Computed values

Q: What does r2SCAN give for tetragonal BaLa9Al2N8 (P4mm)?
A: The surface energy γ of the lowest-energy face in its most stable termination is 0.59 J m-2 and the Φ (lowest-energy face, lowest-energy termination) is 2.09 eV.

Task: estimate the r2SCAN+rVV10 result for hexagonal CsTa4Te8 (P-6m2).
Answer: surface energy γ of the lowest-energy face in its most stable termination 0.18 J m-2 and Φ (lowest-energy face, lowest-energy termination) 2.52 eV